According to MACE-MPA-0 (machine-learned potential), TaAlK4Cl12 [R-3m, no. 166] (remark: doubtful: it relaxed to a cell whose proportions differ from the given one's by over 8%; without LO-TO splitting) has a top zone-centre optical mode of 362 cm^-1.